Compound, System, Method, Remark, Result
IrF6* → IrF5* + F* on Ir(111) precovered with 4.8 C2H5/nm², supercell area of 1.03 nm², RPBE//rev-vdW-DF2, -, "activation barrier from the adsorbed reactant 0.90 eV; energy of the transition state relative to the gas-phase reactant 0.80 eV; energy of the transition state less that on the clean surface, both relative to the gas 1.54 eV"
reaction Rh(acac)(cod)* → Rh(cyclo[CH2CH2CHCHCH2CHCHCH])(acac)* + H* on Rh(100), "acac: acetylacetonate, cod: 1,5-cyclooctadiene", RPBE//rev-vdW-DF2, -, activation barrier from the adsorbed reactant 0.79 eV; energy of the transition state relative to the gas-phase reactant 0.81 eV
the reaction HCOOH* → HCO* + OH* on Mo(321) precovered with 9.0 CO per nm², 1.11 nm² cell, optB88-vdW//rev-vdW-DF2, "the same calculation in rev-vdW-DF2 missed its lab check on clean surfaces' barriers; the surface itself rearranges; the layer has a lower arrangement that the search missed; the barrier may be too high, as the path starts above the reactants' lowest state; the layer rearranges into a higher form than its reference, and a lower one may exist; the search may have missed a lower arrangement of the layer", activation barrier from the adsorbed reactant 0.23 eV